Within PBEsol ΔSCF on r²SCAN geometries, the Sc$_{Al}$-Zr$_{Al}$ complex in AlN (aluminium nitride) (charge +1, atom: Zr with 4 N at 2.03 to 2.06 Å, part of the defect) (remark: such values missed their lab check, which had only other elements) is found to have a core-level Zr 3d binding-energy shift (relative to Zr on Al's site at charge +1) of -0.08 eV.

the gas-phase addition VOCl3 + CH3OH → V(CH3O)(OH)Cl3 was studied in ωB97X-D3(BJ), where its reaction entropy at 298 K and 1 bar equals -161.5 J/(mol K) and its zero-point contribution to the reaction enthalpy equals 2.9 kJ/mol.

Within ωB97X-D3(BJ), the gas-phase ligand exchange RuF5 + SiH2I2 → RuF4I + SiH2FI is found to have a Ru-F distance (reacting bond in the first reactant) of 1.83 Å, a Ru-F Mayer bond order (reacting bond in the first reactant) of 0.89, a Hirshfeld charge on the Ru in the first reactant of 1.02 e, a Si-I distance (reacting bond in the second reactant) of 2.41 Å, a Si-I Mayer bond order (reacting bond in the second reactant) of 1.18 and a Hirshfeld charge on the Si in the second reactant of 0.24 e.

Within ωB97M-V/SMD//B3LYP-D4 with no outer waters, the aqueous conversion of [Cu(C5H10NO2S)(H2O)2] (distorted tetrahedral, singlet, ligand bound by 1 amine N and 1 thioether S) to [Cu(C5H10NO2S)(H2O)] (tetrahedral, singlet, ligand bound by 1 amine N, 1 carboxyl O and 1 thioether S) (balanced by liquid water; ligand, in any protonation state: L-methioninate) (remark: not checked against measurements) is found to have a standard Gibbs energy change at 25 °C of -10.3 kJ/mol.

Si–Ge oxidation by H$_{2}$O$_{2}$(aq) in SiGe modeled as the SiF$_{3}$-Ge(GeH$_{3}$)$_{3}$ cluster (3 additional explicit water molecules, 1 M etchant, stepwise oxidation) was studied in PBE0-D3(BJ)/SMD//B3LYP-D4 (remark: this method missed its lab check; ωB97M-V's barriers for Ge and SiGe are far above those from measured etch rates), where its Gibbs energy barrier at 25 °C (largest rise from the reactants or any minimum reached first) equals 48.8 kJ/mol and its log10 of the Eyring rate per bond in s⁻¹ (25 °C, 1 mol/L of etchant) equals 4.2.

Within harmonic transition-state theory on r²SCAN+rVV10//rev-vdW-DF2, AlH$_{2}$(CH$_{3}$)(ads) → AlH$_{2}$(ads) + CH$_{3}$(ads) on NiAl(100) with Al termination (remark: the same calculation in rev-vdW-DF2 missed its lab check on barriers; no saddle was found on the path) is found to have a log10 of the forward rate constant in s⁻¹ (200 °C) of 5.8, a log10 of the forward rate constant in s⁻¹ (300 °C) of 7.0, a log10 of the forward rate constant in s⁻¹ (400 °C) of 7.9, a log10 of the backward rate constant in s⁻¹ (300 °C, per site at unit coverages) of 6.5 and a log10 of the reaction probability per collision from the gas (300 °C) of 0.0.

The N$_{O}$-V$_{O}$ complex in bixbyite scandium sesquioxide (charge +1, C1 symmetry, atom: the defect's N, with 4 Sc as neighbours) was studied in DFT (r2SCAN), where its on-site force constant (stiffest axis, with all other atoms held) equals 23.9 eV/Å², its on-site force constant (middle axis, with all other atoms held) equals 11.8 eV/Å² and its on-site force constant (softest axis, with all other atoms held) equals 6.63 eV/Å².

A Ru atom (bonded to 7 C) of intact adsorbed tricarbonyl(1,3-cyclohexadiene)ruthenium on hydroxylated ($\bar{1}$11) surface of monoclinic ZrO$_{2}$ with 4.5 bridging OH groups per nm² (coverage = 0.75/nm2) was studied in HSE06 ΔSCF on r²SCAN+rVV10 geometries (remark: not checked against measurements; less sure for a transition metal in a compound), where its core-level Ru 3d5/2 binding-energy shift (relative to Ru bonded to 7 C in gaseous Ru(chd)(CO)3) equals -0.45 eV.

Within binary-encounter-Bethe (BEB) theory on G0W0 levels//ωB97X-D3(BJ), gaseous B(NH2)(NHtBu)2 (name: aminobis(tert-butylamino)borane) (remark: not checked against measurements) is found to have an electron energy at the peak of the ionization cross section of 74 eV.

Within DFT (r2SCAN), Si2N2O in Cmc21 (sinoite structure, axes c < b < a, in shear on (001) along [110], other stresses relaxed) is found to have a true shear stress (at 1.4% shear strain) of 1.06 GPa, a true shear stress (at 3.5% shear strain) of 2.66 GPa, a true shear stress (at 7% shear strain) of 5.30 GPa, a true shear stress (at 10.5% shear strain) of 7.92 GPa, a true shear stress (at 14% shear strain) of 10.5 GPa and a true shear stress (at 17.5% shear strain) of 13.0 GPa.

An O atom (neighbours In at 2.02 Å (which has 4 O), In at 2.09 Å (5 O), In at 2.12 Å (4 O); 3.28 Å from the defect) at interstitial H (charge -1; as H on metal; nearest metals In at 1.8 Å, In at 2.0 Å, Ga at 2.7 Å, In at 3.5 Å and In at 3.6 Å) in amorphous indium-gallium oxide (2:1 In:Ga) was studied in DFT (r2SCAN) (remark: such values missed their lab check; a learned potential made the glass; usually not the lowest form at this charge; includes a lasting rearrangement of the glass), where its quadrupole coupling C_Q of ¹⁷O equals 6.06 MHz and its field-gradient asymmetry η equals 0.40.

A gain peak (mostly the bend of OH bonded to two Hf) in the infrared difference spectrum (after less before, reacting groups only, field normal to the surface, 20 cm-1 line width) of the step O-HfCl3* + H2O → O-HfCl2(OH)* + HCl (earlier: HfCl4 binds at O-H and loses Cl as HCl) on a-HfO$_{2}$ (6.7 OH/nm²) (cell covering 1.2 square nanometres) was studied in r²SCAN+rVV10 (remark: such values missed their lab check in r2SCAN+rVV10; one small patch, and a learned potential made the glass; the product may have lower forms), where its harmonic wavenumber equals 1298 cm-1.

Within rev-vdW-DF2, the reaction IrCp(CO)2* → IrCp(CO)* + CO* on Ir(100) (remark: this method missed its lab check; it probably has a faster way to split; no saddle, as the path falls straight to the products) is found to have an energy of the proposed path's top relative to the gas-phase reactant of -4.59 eV.

Within DFT (r2SCAN), polar orthorhombic (Pca21) HfO2 with Ho on 6.25% of the cation sites and compensating vacancies on 1.56% of the O sites (stress-free, one quasi-random Hf30Ho2O63 cell, single domain, axis 1 the long one and 3 along the polarization as counted from fluorite) (remark: not checked against measurements) is found to have a piezoelectric constant e33 of -1.22 C/m², a piezoelectric constant e31 of -1.61 C/m², a piezoelectric constant e32 of -1.40 C/m², a piezoelectric constant e15 of -0.25 C/m² and a piezoelectric constant e24 of 0.59 C/m².

Within r²SCAN ΔSCF on r²SCAN+rVV10 geometries, a Cl atom (bonded to Si; one of 2 alike) of intact adsorbed SiH2Cl2 on (10$\bar{1}$0) face of beta-Si$_{3}$N$_{4}$ bearing 4.5 NH$_{2}$ and 4.5 NH species per square nanometre (coverage = 0.76/nm2) (remark: not checked against measurements) is found to have a core-level Cl 2p3/2 binding-energy shift (relative to Cl bonded to Si in gaseous SiH2Cl2) of -4.26 eV, an initial-state part of the Cl 2p3/2 shift (relative to Cl bonded to Si in gaseous SiH2Cl2) of -2.81 eV and a final-state (screening) part of the Cl 2p3/2 shift (relative to Cl bonded to Si in gaseous SiH2Cl2) of -1.45 eV.

cyclo[CH(SiH)CHCHCHCH]* → cyclo[CH(Si)CHCHCHCH]* + H* on the Si-terminated HfSi(210) surface (b < c < a setting) was studied in RPBE//rev-vdW-DF2 (remark: not checked against measurements), where its reaction energy (each species adsorbed separately) equals 0.40 eV.

Within PBEsol ΔSCF on r²SCAN+rVV10 geometries, a Cl atom (in Cl3Ti; bonded to Ti; Cl-Ti 2.27 Å) of the adsorbed product of the step TiCl4 → TiCl3* + Cl* on clean MgO(100) slab (coverage = 0.71/nm2) (remark: its lab check passed, but had no case like this; the product may have lower forms) is found to have a core-level Cl 2p3/2 binding energy (from the vacuum level of the adsorbate-free surface, calibrated to one measured line) of 202.76 eV.

Within LC-ωPBE-D3(BJ)/SMD//B3LYP-D4, the aqueous cleavage of the Si-Ge bond of SiH2(GeH3)-GeH3 (a cluster model of SiGe) by NH2O⁻ (3 further explicit waters, etchant at 1 mol/L, associative path) (remark: this method missed its lab check; no saddle was found, so a constrained structure stands in for it; in ωB97M-V/SMD it lies below a neighboring minimum, so is no barrier from that side) is found to have a Gibbs energy of the second transition state relative to the separated reactants (Si-Ge breaks, 25 °C) of 31.3 kJ/mol.

The etch step (*O)SiF3 + HF(g) + NH3(g) → *OH + NH3(g) + SiF4(g) (HF breaking the last Si-O back bond, with NH3 as the proton's relay; once the site has reacted with 2 HF) on α-quartz SiO$_{2}$(10$\bar{1}$0) at 7.6 vicinal silanol groups/nm² (computational cell spanning 1.31 nm² in the surface plane) was studied in HSE06-D3(BJ)//r²SCAN+rVV10 (remark: r2SCAN+rVV10 missed its lab check on barriers; a higher saddle may lie on the way; a proton is already shared or passed in the adsorbed state), where its activation barrier (from the adsorbed state) equals 1.54 eV.

a single interstitial Rh atom in a-Nb$_{2}$O$_{5}$ (charge state q = +3, arithmetic mean over cells) was studied in DFT (r2SCAN) (remark: not checked against measurements; a learned potential made the glass), where its barrier to migrate 10 Å from its lowest site equals 2.61 eV.

Within r²SCAN+rVV10, the reaction Cl(g) + H* → HCl(g) (abstraction by a radical) at a surface Si atom on Si(111) with hydrogen termination (calculated in a cell of 1.15 square nanometers) (remark: not checked against measurements; other bonds change too) is found to have a reaction energy (from the separated reactants to the separated products) of -1.09 eV, a reaction energy (from the separated reactants to the adsorbed products, before desorption) of -1.30 eV and a desorption energy of the gaseous product of 0.21 eV.

the gas-phase dissociative ionization e⁻ + Fe(C2Me2)(CO)4 → Fe(C2Me2)(CO)3 + CO⁺ + 2 e⁻ (C2Me2: 2-butyne) was studied in r²SCAN-D4//ωB97X-D3(BJ) (remark: not checked against measurements), where its thermochemical threshold energy at 0 K equals 14.67 eV.

An Os$_{Ga}$ center in GaAs (gallium monoarsenide) (total magnetization (μB): 0 for q = +1, 1 for q = 0) was studied in DFT (r2SCAN) (remark: such values missed their lab check), where its relaxation energy (charge +1, from the geometry of charge 0) equals 0.13 eV, its Huang Rhys factor (charge +1, from the geometry of charge 0) equals 9.2, its effective phonon energy (charge +1, along the +1/0 configuration coordinate) equals 14 meV, its relaxation energy (charge 0, from the geometry of charge +1) equals 0.13 eV, its Huang Rhys factor (charge 0, from the geometry of charge +1) equals 9.1 and its effective phonon energy (charge 0, along the +1/0 configuration coordinate) equals 14 meV.

Within r²SCAN with a full core hole, an O atom (of a hydroxyl; neighbours Zn at 2.01 Å (which has 4 O), Zn at 2.01 Å (5 O), Zn at 2.04 Å (4 O); H at 0.971 Å; 0.97 Å from the defect) at interstitial H (charge +1; as a hydroxyl; nearest metals Zn at 2.2 Å, Zn at 2.3 Å, Zn at 2.5 Å, Zn at 2.7 Å and Zn at 2.7 Å) in amorphous indium-zinc oxide (1:3 In:Zn) (1 eV broadening applied, energy calibrant: measured ZnO peak) (remark: not checked against measurements; a learned potential made the glass) is found to have a peak cross-section of the O K-edge absorption (1st of 2 peaks) of 1.22 Mb and a peak cross-section of the O K-edge absorption (2nd of 2 peaks) of 0.52 Mb.